Ge2 Ni2 Pd1 Pt1 [P4mm], 1 + 1 superlattice; PET-OMat-S (machine-learned potential); polycrystalline shear modulus in the Voigt-Reuss-Hill approximation: 40.87 GPa; E<sub>Hill</sub>: 113.6 GPa; largest normal-mode wavenumber at the simulation cell's Brillouin-zone center: 279.3 cm^-1; Poisson's ratio (Hill): 0.390; longitudinal acoustic velocity (polycrystalline average): 4.483 km s⁻¹; S-wave velocity of the polycrystalline material: 1.905 km s⁻¹
Cl2 La1 Pr1 S2 [P4mm], 1 + 1 superlattice; WC; electronic density of states near the Fermi level (within about 0.4 eV): 1.568 states/eV per atom; spin polarization ratio near the Fermi energy: 99.62 %; max. atomic spin moment m<sub>s</sub>: 2.030 μB
Co1 Mo2 Rh1 [I4/mmm]; N12; formation enthalpy: -0.07 eV per atom
Co2 Fe1 Mn1 Si2 [P2<sub>1</sub>/c], 2 + 2 superlattice; optPBE-vdW (remark: doubtful: it includes the strain energy of another functional's geometry); formation enthalpy: -0.34 eV per atom
Pb1 Se2 Zn1, two-dimensional structure; HSE06; calculated band gap E<sub>g</sub>: 1.07 eV
Au1 Zn3 [I4/mmm]; BEEF-vdW; electronic density of states near the Fermi level (within about 0.4 eV): 0.296 states/eV per atom
Ge2 Nb1 Ru3 V1 [R3m], 2 + 2 superlattice; r2SCAN; density: 9.249 g/cm3; average nearest-neighbor distance: 2.528 Å; a-axis length: 4.231 Å; unit cell dimension c: 41.16 Å; mean interatomic distance between vanadium and its 11 nearest neighbouring atoms: 2.739 Å; mean interatomic distance between niobium and its 11 nearest neighbouring atoms: 2.789 Å
Au3 Hf2 Rh1 [P4mm]; r2SCAN; electronic density of states near the Fermi level (within about 0.4 eV): 0.402 states/eV per atom
Cu1 In1 V1 [P4/nmm]; optB88-vdW; calculated band gap E<sub>g</sub>: 0.00 eV
Ca2 Ge1 Pd4 Si2 Sn1 [P4mm], 1 + 1 superlattice; HSE06; formation enthalpy: -0.81 eV per atom
F2 Ir2 Se1 Te1 [P3m1], 1 + 1 superlattice; rev-vdW-DF2 (remark: doubtful); conduction-band effective mass: 1.54 mₑ
Co2 Hf1 Mn2 Zn1 [P-4m2], 2 + 2 superlattice; PBEsol; longitudinal acoustic velocity (polycrystalline average): 5.206 km s⁻¹; S-wave velocity of the polycrystalline material: 2.577 km s⁻¹; Debye temperature Θ<sub>D</sub> from the average sound velocity: 370.8 K
Al2 Cd1 Ti1 [P4/mmm]; rev-vdW-DF2; volume per atom: 16.9 Å3/atom
Fe1 Ga2 Mn1 Ni4 [P4/mmm]; HSE06; calculated band gap E<sub>g</sub>: 0.00 eV
Ce1 Cl1 Se1 [P4/nmm]; BEEF-vdW (remark: doubtful: it includes the strain energy of another functional's geometry); formation enthalpy: -2.06 eV per atom
Pd1 Pt1 V1 [Pmmn], 2 + 2 superlattice; PET-MAD-S 1.6 (machine-learned potential); formation enthalpy: -0.45 eV per atom
Mg1 Pb1 Se1 Te1 [P6<sub>3</sub>mc]; LDA (remark: doubtful: it includes the strain energy of another functional's geometry); formation enthalpy: -0.63 eV per atom
Ga4 S1 Se4 Te1 [Imm2], 1 + 1 superlattice; PBEsol; bulk modulus: 25 GPa
Hf3 Nb3 Si2 [R32], 1 + 1 superlattice; PBEsol; volume per atom: 17.5 Å3/atom
Cd2 Hg1 Se2 Te1 [Imm2]; HSE06; conduction-band effective mass: 0.06 mₑ
Rh3Pt [I4/mmm]; HSE06; electronic density of states near the Fermi level (within about 0.4 eV): 1.049 states/eV per atom
Al2 La1 O6 Y1 [P4/mmm], 1 + 1 superlattice; PBEsol; k (193 nm): 1.049; polarization-averaged long-wavelength refractive index: 2.184; double refraction (n<sub>e</sub> − n<sub>o</sub>): -0.002
Cs1 O2 Tm1 [R-3m]; LDA (VWN); magnetic moment per atom: 0.50 μB per atom
Ge1 Hf2 Ru2 Si1 [P-6m2], 2 + 2 superlattice; MACE-MPA-0 (machine-learned potential); volume per atom: 16.4 Å3/atom